Calculated properties

At the HISS level, ZrMgSi (P-6m2) (remark: without LO-TO splitting) shows a highest zone-center phonon frequency of 467 cm-1.